Compound & Space group & System & Theory & Remark & Result & experimental value \\
\hline
cubic CaAuCu$_{4}$ & #216 & - & r2SCAN meta-GGA & - & theoretical density 9.175 g/cm3; ⟨d$_{NN}$⟩ 2.638 Å; unit cell dimension a 7.085 Å; mean bond length between the Au site and its 16 nearest neighbours 2.969 Å & - \\
tetragonal MnAlPb & #107 & - & RPA@PBEsol & doubtful: it includes the strain energy of another functional's geometry & heat of formation 0.21 eV/atom & - \\
rhombohedral Cu$_{3}$TaS$_{3}$Te & #160 & shear strain of +1.12% between the [0001] and [1$\bar{1}$00] directions & evGW0@PBEsol & doubtful: the step to a band edge, which was taken from another method's bands, may not hold here & calculated energy gap 2.66 eV & - \\
rhombohedral Si$_{3}$Ge$_{3}$N$_{8}$ & #166 & - & r2SCAN meta-GGA & - & heat of formation -0.51 eV/atom & - \\
monoclinic AuTlBr$_{4}$ & #12 & (010) biaxial strain, ε$_{∥}$ = -2.25%, ε$_{⊥}$ = 0 & HSE06 hybrid DFT & - & calculated energy gap 1.25 eV & - \\
FrAgCu2Se2 & C2/m & +2% biaxial strain in the (010) plane & DFT (PBEsol) & - & E$_{strain}$ 2.342 meV/atom; mean in-plane normal stress in the tension-positive convention 0.583 GPa & - \\
orthorhombic AgAl & #38 & - & DFT-LDA & - & N(E) within ~0.2 eV of E$_{F}$ 0.246 states/eV per atom & - \\
tetragonal SrRuGe$_{3}$ & #107 & - & PBEsol+DMFT & - & largest persistent d-electron local moment in the paramagnet 0.098 μ_B; largest instantaneous d-shell magnetic moment 1.433 μ_B; quasiparticle mass renormalization 1.072 & - \\
hexagonal PtNi$_{5}$ & #187 & - & OFR2 & - & heat of formation 0.09 eV/atom & - \\
hexagonal TiGe & #187 & - & PET-OMat-S (machine-learned potential) & - & minimum optical phonon frequency ω$_{min}$ at the Γ point (imaginary modes negative) -63.69 cm-1 & - \\
rhombohedral Hf$_{3}$Sb$_{2}$ & #166 & - & r2SCAN meta-GGA & without LO-TO splitting & highest-frequency Γ mode without LO–TO splitting 190 cm-1 & - \\
trigonal Sc$_{2}$S & #164 & +2.4% [1$\bar{1}$00] uniaxial strain & PET-MAD-S 1.6 (machine-learned potential) & - & minimum optical phonon frequency ω$_{min}$ at the Γ point (imaginary modes negative) 179.2 cm-1 & - \\
monoclinic HfTeHI & #8 & - & HSE06+D3 & - & calculated energy gap 2.02 eV & - \\
HgScAu2Si2 & P-6m2 & - & vdW-DF-cx & - & N(E) within ~0.2 eV of E$_{F}$ 0.313 states/eV per atom & - \\
MgCrCl6 & R-3 & - & r2SCAN meta-GGA & - & polycrystalline transverse sound velocity 2.779 km s⁻¹; elastic-constant Debye temperature T$_{D}$ 330.5 K & - \\
tetragonal Sc$_{5}$Co$_{4}$Ni & #123 & +0.8% [100] uniaxial strain & SevenNet-l3i5 (machine-learned potential) & - & V/N 15.4 Å3/atom & - \\
rhombohedral MgCdO$_{2}$ & #160 & at 8 GPa & r2SCAN meta-GGA & without LO-TO splitting & highest-frequency Γ mode without LO–TO splitting 628 cm-1 & - \\
rhombohedral BeCd$_{2}$ZnSe$_{4}$ & #160 & - & HISS & - & calculated energy gap 2.31 eV & - \\
hexagonal PdSn & #194 & - & PET-OMat-S (machine-learned potential) & without LO-TO splitting & highest-frequency Γ mode without LO–TO splitting 201 cm-1 & - \\
hexagonal BaAgGe & #187 & - & r2SCAN meta-GGA & - & theoretical density 6.086 g/cm3; ⟨d$_{NN}$⟩ 2.930 Å; unit cell dimension a 4.508 Å; c-axis length 4.926 Å; mean bond length between the Ag site and its 3 nearest neighbours 2.603 Å & - \\
Pt3Rh & Pm-3m & at 6 GPa & DFT-LDA & - & V/N 14.1 Å3/atom & - \\
orthorhombic W$_{3}$Ge$_{2}$Si$_{4}$ & #21 & - & r2SCAN meta-GGA & doubtful: the gap is so narrow that the bands may be crossed or inverted & calculated E$_{g}$^dir 0.609 eV & - \\
chalcopyrite CdSiAs2 & I-42d & -1% biaxial strain in the (100) plane & DFT (PBEsol) & - & minimum optical phonon frequency ω$_{min}$ at the Γ point (imaginary modes negative) 43.04 cm-1 & - \\
tetragonal Co$_{4}$Ge & #87 & - & DFT (PBEsol) & - & calculated energy gap 0.00 eV & - \\
monoclinic Pt$_{5}$Sn & #12 & - & MS1 & - & N(E) within ~0.2 eV of E$_{F}$ 0.715 states/eV per atom & - \\
cadmium silicon phosphide chalcopyrite & - & (100) plane strained biaxially by +1% & r2SCAN meta-GGA & - & minimum optical phonon frequency ω$_{min}$ at the Γ point (imaginary modes negative) 70.10 cm-1; average high-frequency dielectric constant 9.644; orientationally averaged refractive index in the long-wavelength limit 3.106 & unstrained CdSiP2 (I-42d): refractive index 3.414 (at 632.8 nm, in the basal plane, 300 K) \\
monoclinic K$_{2}$Li$_{2}$Cd$_{2}$Se$_{3}$S & #5 & - & PET-MAD-S 1.6 (machine-learned potential) & - & heat of formation -1.22 eV/atom & - \\
TiGeO4 & I-4m2 & - & MACE-MPA-0 (machine-learned potential) & - & V/N 11.4 Å3/atom & - \\
tetragonal Sr$_{3}$ZnO$_{4}$ & #121 & - & TASK & - & conduction-band effective mass 0.49 m_0 & - \\
triclinic Sr$_{4}$MgZnAl$_{2}$In$_{4}$ & #1 & - & PET-OMat-S (machine-learned potential) & - & polycrystalline transverse sound velocity 2.164 km s⁻¹; elastic-constant Debye temperature T$_{D}$ 234.0 K & - \\
monoclinic ZnCd$_{3}$SSe$_{2}$Te & #8 & - & DFT (PBEsol) & - & V/N 27.0 Å3/atom & - \\
orthorhombic Rb$_{4}$HI$_{3}$ & #65 & - & r2SCAN meta-GGA & - & average high-frequency dielectric constant 2.642; orientationally averaged refractive index in the long-wavelength limit 1.625 & - \\